First-principles data

1. MgRh2Ge (space group I4/mmm), interstitial H: DFT-r2SCAN H–host binding energy for a single guest atom -0.39 eV, relaxation volume of one H interstitial 14.2 Å³, change in total magnetic moment of the cell on adding one H atom 0.00 Bohr magnetons
2. ErAcAl4 (space group P6/mmm, hexagonal), H interstitial (H_i): DFT-r2SCAN (remark: 4f moments left out) H–host binding energy for a single guest atom 0.43 eV, relaxation volume of one H interstitial 0.8 Å³, change in total magnetic moment of the cell on adding one H atom 0.00 Bohr magnetons
3. MgZrN2 (space group I41/amd, tetragonal), H interstitial (H_i): DFT-r2SCAN H–host binding energy for a single guest atom -1.37 eV, relaxation volume of one H interstitial 2.3 Å³, change in total magnetic moment of the cell on adding one H atom 0.00 Bohr magnetons
4. ThIr4B4 (space group P42/n), interstitial H: DFT-r2SCAN H–host binding energy for a single guest atom -0.63 eV, relaxation volume of one H interstitial 1.3 Å³, change in total magnetic moment of the cell on adding one H atom 0.00 Bohr magnetons
5. TaNbC2 (space group R-3m, rhombohedral), H interstitial (H_i): DFT-r2SCAN H–host binding energy for a single guest atom -1.72 eV, relaxation volume of one H interstitial 3.9 Å³, change in total magnetic moment of the cell on adding one H atom 0.00 Bohr magnetons
6. SrCa3O4 (space group Pm-3m, cubic), H interstitial (H_i): DFT-r2SCAN H–host binding energy for a single guest atom -2.64 eV, relaxation volume of one H interstitial 5.1 Å³, change in total magnetic moment of the cell on adding one H atom 1 Bohr magnetons
7. Co2AlGe2 (space group P-3m1, trigonal), H interstitial (H_i): BEEF-vdW H–host binding energy for a single guest atom -0.73 eV, relaxation volume of one H interstitial 2.9 Å³, change in total magnetic moment of the cell on adding one H atom 0.00 Bohr magnetons
8. SrLaCu4 (space group P6/mmm, hexagonal), H interstitial (H_i): DFT-r2SCAN H–host binding energy for a single guest atom 0.45 eV, relaxation volume of one H interstitial 3.1 Å³, change in total magnetic moment of the cell on adding one H atom 0.00 Bohr magnetons
9. Sc3PtGa3Ge2 (space group P-62m, hexagonal), H interstitial (H_i): DFT-r2SCAN H–host binding energy for a single guest atom -0.61 eV, relaxation volume of one H interstitial 3.9 Å³, change in total magnetic moment of the cell on adding one H atom 0.00 Bohr magnetons
10. HoRuIrSi2 (space group P4/nmm, tetragonal), H interstitial (H_i): DFT-r2SCAN (remark: 4f moments left out) H–host binding energy for a single guest atom -0.21 eV, relaxation volume of one H interstitial 1.9 Å³, change in total magnetic moment of the cell on adding one H atom 0.00 Bohr magnetons
11. CaAl6 (space group Cmmm, orthorhombic), H interstitial (H_i): DFT-r2SCAN H–host binding energy for a single guest atom -0.21 eV, relaxation volume of one H interstitial -0.1 Å³, change in total magnetic moment of the cell on adding one H atom 0.00 Bohr magnetons
12. SrYPd6 (space group P4/mmm, tetragonal), H interstitial (H_i): DFT-r2SCAN H–host binding energy for a single guest atom 0.56 eV, relaxation volume of one H interstitial 2.8 Å³, change in total magnetic moment of the cell on adding one H atom 0.00 Bohr magnetons
13. PaIr3B2 (space group P6/mmm), interstitial H: DFT-PBEsol H–host binding energy for a single guest atom -0.54 eV, relaxation volume of one H interstitial 2.7 Å³, change in total magnetic moment of the cell on adding one H atom 0.00 Bohr magnetons
14. SrLaAl6 (space group P-6m2, hexagonal), H interstitial (H_i): DFT-r2SCAN H–host binding energy for a single guest atom 0.26 eV, relaxation volume of one H interstitial -2.2 Å³, change in total magnetic moment of the cell on adding one H atom 0.00 Bohr magnetons
15. MgOs3B4 (space group Cmcm, orthorhombic), H interstitial (H_i): DFT-r2SCAN H–host binding energy for a single guest atom -0.38 eV, relaxation volume of one H interstitial 2.2 Å³, change in total magnetic moment of the cell on adding one H atom 0.00 Bohr magnetons
16. Lu2YPt (space group Pnma), interstitial H: DFT-r2SCAN H–host binding energy for a single guest atom 0.97 eV, relaxation volume of one H interstitial 3.3 Å³, change in total magnetic moment of the cell on adding one H atom -0.83 Bohr magnetons